First-principles data

Calculations on Se_Br in GaSBr (Pmmn) (site fraction 1/8) with PBE+D3(BJ) yield a total magnetic moment per cell of 1 μB and a highest spin magnetic moment among all atomic sites of 0.318 μB.

Calculations on Al2In2AsSb3 (Amm2) with DFT (PBEsol) yield a mean atomic volume of 30.1 Å³/atom.

Calculations on Fe2P-type Pt₂Ge (101̄0) (P6̄2m) (slab thickness = 5.9 Å) with DFT (PBEsol) yield an electron work function of 5.11 eV.

Calculations on Mg₃Zn₂O₅ (100) (C2/m) (slab thickness = 8.7 Å) with DFT (PBEsol) yield a surface energy of 2.62 J/m2.

Calculations on S_P (next to 3 Ga and 1 In) in InGaPAs (Cm) (site fraction 1/8) with SevenNet-l3i5 (machine-learned potential) yield a substitution energy E_sub of -0.33 eV.

With DFT (PBEsol), we obtain for Al₂CS (R3m) an a-axis lattice constant of 3.437 Å, a length of lattice vector c of 18.04 Å, a ρ_calc of 2.646 g cm⁻³, an avg. NN distance r_NN of 2.036 Å and a smallest interatomic separation of 1.907 Å.

Calculations on CoNiSi₄ (101) (P4/mmm) (slab thickness = 12.3 Å) with PET-MAD-S 1.6 (machine-learned potential) yield a surface energy of 1.46 J/m2.

Calculations on a neutral Ca vacancy in CaS (I4/mmm) (under -1.5% of biaxial strain in the (001) plane, 32-atom cell) with DFT (PBE) (remark: doubtful: the moment doesn't fit the electron count, so bands are partly filled on this k-mesh) yield a total magnetic moment per cell of 1.477 μB and a highest spin magnetic moment among all atomic sites of 0.106 μB.